Computed values

Formula, Case, Method, Remark, Result
cyclo[C(CF3)CHC(CF3)OSiHO](ads) on Cu(111), -, RPBE//rev-vdW-DF2, the same calculation in rev-vdW-DF2 missed its lab check, "formation energy with respect to gaseous HF, CH4, H2O, SiH4 and H2 11.42 eV"
Ru(Me-amd) adsorbed on Ru(10-15), "Me-amd: N,N'-dimethylacetamidinate", optB88-vdW//rev-vdW-DF2, the same calculation in rev-vdW-DF2 missed its lab check, "E_f (vs. Ru(s), CH4(g), NH3(g), H2(g)) 2.37 eV"
F interstitial in amorphous In-Ga-Zn-O (In:Ga:Zn = 2:3:1), "site of a threefold-coordinated fluoride anion at charge -1, F bound to Ga at 1.90 Å and In at 2.32 and 2.39 Å, EF at the bottom of the conduction band, with respect to ½F2", HISS, a learned potential made the glass; not checked against measurements; one site in one model, E^f (q = -1) -3.44 eV
atomic hydrogen adsorbed on rhodium (111) with CO preadsorbed at 5.7 per nm², 1.57 nm² surface supercell, optB88-vdW//rev-vdW-DF2, the same calculation in rev-vdW-DF2 missed its lab check on clean surfaces, ΔEf (vs. H2(g)) -0.52 eV
atomic N adsorbed on Si-terminated C49-TiSi2(021) (axes a < c < b), -, rev-vdW-DF2, this method missed its lab check, formation energy relative to NH3(g) and H2(g) -0.51 eV
amorphous InGaZnO4 with one O atom replaced by N, "mean across sites, EF at CBM, reservoirs ½N2 and ½O2", HISS, "a learned potential made the glass; not checked against measurements, and a related check on crystals missed; a single hole may be bound too weakly", E^f (q = 0) 4.79 eV
CFO/Ir(211), -, optB88-vdW//rev-vdW-DF2, the same calculation in rev-vdW-DF2 missed its lab check, "formation energy ΔEf with respect to gaseous H2O, CH4, HF and H2 0.88 eV"
one added water molecule (whole or as two hydroxyls) in amorphous In-Ga oxide (In:Ga = 2:1), "at a site beside a void where it rests at charge 0 as two hydroxyls, with O bonded to Ga at 1.91 Å, In at 2.25 Å, and O bonded to In at 2.09 Å, In at 2.13 Å, Fermi level at the conduction band minimum, against water vapour", HISS, "a learned potential made the glass; not checked against measurements, and a related check on crystals missed; without dispersion; one site in one model", E^f (q = 0) -1.09 eV